DFT results

Task: estimate the DFT-LDA result for TiMo7 (Cmmm) (-3% biaxial strain in the (100) plane, other dimensions held).
Answer: DOS near E_F (about ±0.2 eV) 0.675 states/eV per atom

Task: estimate the r²SCAN result for orthorhombic La₄GeZrO₁₀ (Amm2).
Answer: 50th-percentile optical transition energy 8.891 eV

Q: What does GGA-PBEsol give for Dy2BiO2 (I4/mmm) (at 10 GPa)?
A: The V/N is 17.4 Å3/atom.

Task: estimate the PBEsol+DMFT result for orthorhombic VFeAu₄ (Cmmm).
Answer: largest persistent d-electron local moment in the paramagnet 2.354 μB and highest instantaneous on-site magnetic moment of the d electrons 2.702 μB

Q: What does r²SCAN give for trigonal BaVAsO₆ (P-31c)?
A: The V/N is 13.8 Å3/atom.

Q: What does r2SCAN+D3(BJ) give for triclinic C₇H₅Br₂NO₂ (P-1)?
A: The ΔH_f is -0.20 eV/atom.

Task: estimate the GGA-PBEsol result for triclinic Zr₃Au₃Zn₃Al₂Ga (P-1).
Answer: DOS near E_F (about ±0.4 eV) 0.502 states/eV per atom

Q: What does MS-B86bl give for trigonal Cs₂LiCoF₆ (P-3m1)?
A: The ΔH_f is -2.40 eV/atom.

Task: estimate the GGA-PBEsol result for orthorhombic SrLaCuS₃ (Cmcm) (ε_[010] = -0.8%, uniaxial).
Answer: elastic strain energy 0.262 meV atom⁻¹ and uniaxial tensile stress (negative in compression) -0.399 GPa

Q: What does PET-OMat-S+D3(BJ) (machine-learned potential) give for rhombohedral Be₂BO₃H (R-3c) (-3% (0001) biaxial strain)?
A: The V/N is 9.2 Å3/atom.

Q: What does r²SCAN give for monoclinic Ba₂InSnP (P2₁/m)?
A: The ΔH_f is -0.92 eV/atom.

Q: What does DFT-LDA give for AgSn2Sb3 (Cm)?
A: The DOS near E_F (about ±0.4 eV) is 0.271 states/eV per atom.